KCu2SiS2F3 in P-4, element: Si
functional: DFT-PBEsol
remark: with PBEsol standing in
mean shielding of ²⁹Si: 359 ppm